crystal, symmetry, system, method, calculated widest gap near the Fermi level [eV], calculated gap between filled and empty levels [eV]
K₂AuAsS₄, P2₁/m, "neutral gold-on-arsenic antisite (Au_As), simulation box of 32 atoms", HSE06 hybrid DFT, 0.579, 0.515